{"compound": "reaction BC* → B* + C* on Si-terminated IrSi(011) (axes b < a < c)", "method": "harmonic transition-state theory on rev-vdW-DF2", "remark": "this method missed its lab check on barriers; the surface itself rearranges", "decadic logarithm of the forward rate coefficient in s⁻¹ at 200 °C": -3.3, "decadic logarithm of the forward rate coefficient in s⁻¹ at 300 °C": -0.4, "decadic logarithm of the forward rate coefficient in s⁻¹ at 400 °C": 1.6}
{"compound": "CH3C(CH)NH2(a) → CH3C(CH)NH(a) + H(a) on NiAl(110)-Al/Ni", "method": "harmonic transition-state theory on RPBE//rev-vdW-DF2", "decadic logarithm of the forward rate coefficient in s⁻¹ at 200 °C": 10.8, "decadic logarithm of the forward rate coefficient in s⁻¹ at 300 °C": 11.3, "decadic logarithm of the forward rate coefficient in s⁻¹ at 400 °C": 11.7, "base-10 logarithm of the per-site reverse rate constant in s⁻¹ at 300 °C and unit coverages": 5.0}
{"compound": "dissociation of adsorbed Al(CH3)2Cl into adsorbed Al(CH3)Cl and CH3 on Al-terminated θ-CuAl2(001) with 2.2 preadsorbed acetylacetonate ligands per nm²", "system": "1.83 nm² cell, acac: acetylacetonate", "method": "harmonic transition-state theory on r2SCAN+rVV10//rev-vdW-DF2", "remark": "the same calculation in rev-vdW-DF2 missed its lab check on clean surfaces' barriers; the surface itself rearranges; the layer has a lower arrangement that the search missed; may be too fast, as any rise to the separated fragments isn't counted", "decadic logarithm of the forward rate coefficient in s⁻¹ at 200 °C": 4.0, "decadic logarithm of the forward rate coefficient in s⁻¹ at 300 °C": 5.4, "decadic logarithm of the forward rate coefficient in s⁻¹ at 400 °C": 6.4}
{"compound": "AlHF(a) → AlH(a) + F(a) on IrAl(110)-Al/Ir", "method": "harmonic transition-state theory on r2SCAN+rVV10//rev-vdW-DF2", "remark": "the same calculation in rev-vdW-DF2 missed its lab check on barriers; a bond is so stretched that an adsorbate may be little more than its pieces", "decadic logarithm of the forward rate coefficient in s⁻¹ at 200 °C": -8.5, "decadic logarithm of the forward rate coefficient in s⁻¹ at 300 °C": -4.9, "decadic logarithm of the forward rate coefficient in s⁻¹ at 400 °C": -2.3}
{"compound": "decomposition of the BI adsorbate to B and I adatoms on copper (111)", "method": "harmonic transition-state theory on optB88-vdW//rev-vdW-DF2", "remark": "the same calculation in rev-vdW-DF2 missed its lab check on barriers", "decadic logarithm of the forward rate coefficient in s⁻¹ at 200 °C": 4.7, "decadic logarithm of the forward rate coefficient in s⁻¹ at 300 °C": 6.0, "decadic logarithm of the forward rate coefficient in s⁻¹ at 400 °C": 6.9, "base-10 logarithm of the per-site reverse rate constant in s⁻¹ at 300 °C and unit coverages": 9.1}
{"compound": "the reaction SiHF3* → SiF3* + H* on Si-terminated C54-TiSi2(111)", "method": "harmonic transition-state theory on r2SCAN+rVV10//rev-vdW-DF2", "remark": "the same calculation in rev-vdW-DF2 missed its lab check on barriers; a pose with a barely broken bond is lower; DFT didn't follow the whole path", "decadic logarithm of the forward rate coefficient in s⁻¹ at 200 °C": 9.2, "decadic logarithm of the forward rate coefficient in s⁻¹ at 300 °C": 9.5, "decadic logarithm of the forward rate coefficient in s⁻¹ at 400 °C": 9.7}
{"compound": "CH3C(C)CH(a) → CH3CC(a) + CH(a), Al3Sc(111), Al/Sc termination", "method": "harmonic transition-state theory on rev-vdW-DF2", "remark": "this method missed its lab check on barriers", "decadic logarithm of the forward rate coefficient in s⁻¹ at 200 °C": 0.0, "decadic logarithm of the forward rate coefficient in s⁻¹ at 300 °C": 2.4, "decadic logarithm of the forward rate coefficient in s⁻¹ at 400 °C": 4.0, "base-10 logarithm of the per-site reverse rate constant in s⁻¹ at 300 °C and unit coverages": 7.8}
{"compound": "the reaction MoHCp2* → MoCp2* + H* on Si-terminated tetragonal MoSi2(112)", "method": "harmonic transition-state theory on r2SCAN+rVV10//rev-vdW-DF2", "remark": "the same calculation in rev-vdW-DF2 missed its lab check on barriers", "decadic logarithm of the forward rate coefficient in s⁻¹ at 200 °C": 10.4, "decadic logarithm of the forward rate coefficient in s⁻¹ at 300 °C": 11.0, "decadic logarithm of the forward rate coefficient in s⁻¹ at 400 °C": 11.4, "base-10 logarithm of the per-site reverse rate constant in s⁻¹ at 300 °C and unit coverages": 6.4}